Simulation summary

Ag6AsPS8 (Pm), -2.4% uniaxial strain along [100] by PBEsol => lowest optical phonon frequency at Γ (imaginary shown as negative) 22.18 1/cm
cubic NbAlBa2O6 (Fm-3m) by r2SCAN => lowest optical phonon frequency at Γ (imaginary shown as negative) 139.5 1/cm, average ε∞ 4.531, directionally averaged long-wavelength refractive index 2.128, Δn (ne − no) 0.000